Calculated properties

Crystal	Symmetry	Method	Least direct gap by evGW0 [eV]
GaSi2P	R3m	evGW0 from r2SCAN	2.20